hexagonal SrPdAs (P6$_3$/mmc) was studied in PET-OMat-S (machine-learned potential), where its volume per atom equals 24 Å3/atom.
Within PET-OMat-S (machine-learned potential), orthorhombic CoPtCu (Imm2) is found to have an arithmetic mean of the Voigt and Reuss shear moduli of 75.17 GPa, an isotropic Young's modulus in the Voigt–Reuss–Hill (VRH) scheme of 198.7 GPa, a ν$_{VRH}$ of 0.322, a polycrystalline P-wave velocity of 4.592 km/s, an aggregate shear-wave velocity V$_S$ of 2.355 km/s and a θ$_D$^el of 334.2 K.
Within DFT-r2SCAN, AgYSn2 (P4/mmm) (on the lattice of MgYSn2) is found to have a min. optical phonon freq. at Γ (imag. as negative) of 50.91 cm⁻¹.
Within WC, tetragonal CuGa$_2$AsS$_2$ (I$\bar{4}$m2) is found to have a ΔH$_f$ of -0.5 eV/atom.
Within DFT-HSE06, tetragonal Ag$_2$CuSn (P4/mmm) is found to have a min. optical phonon freq. at Γ (imag. as negative) of 62.27 cm⁻¹.
monoclinic Pb$_6$S$_5$Te (C2/m) was studied in DFT-PBEsol, where its ΔH$_f$ equals -0.5 eV/atom.
MoSi2-type Au$_2$Al (+1.6% uniaxial strain along [110], other dimensions held) was studied in DFT-r2SCAN, where its calculated bandgap equals 0.0 eV. Experimentally, unstrained Au2Al (phase not stated) has a band gap of 0 eV (metallic, no gap).
Within WC, tetragonal Pt$_6$GaGe (I$\bar{4}$2m) is found to have an electronic density of states near the Fermi level (within about 0.2 eV) of 0.540 states/eV per atom.